DFT results

At the r2SCAN level, TiZn2Ge in P4/mmm, tetragonal shows a heat of formation of -0.31 eV atom⁻¹. According to PBEsol, Nb2Mn3Ge in R-3m, rhombohedral has a heat of formation of -0.31 eV atom⁻¹. At the r2SCAN level, Ca4SnGeP4 in Cm, monoclinic shows a heat of formation of -0.93 eV atom⁻¹. According to r2SCAN, LuGaSe2 in Pm, monoclinic has a heat of formation of -1.33 eV atom⁻¹. At the r2SCAN level, ScYO2 in R-3m, rhombohedral shows a heat of formation of -3.08 eV atom⁻¹. At the r2SCAN level, delta′-NbN in P63/mmc shows a heat of formation of -1.31 eV atom⁻¹. Experiment gives NbN (phase not stated) a formation enthalpy of -59 kcal/mol (298 K). According to HSE06, BeZn3Te4 in R3m has a heat of formation of -0.56 eV atom⁻¹. According to optB88-vdW, HgCd4SSe4 in R3m, rhombohedral has a heat of formation of -0.58 eV atom⁻¹.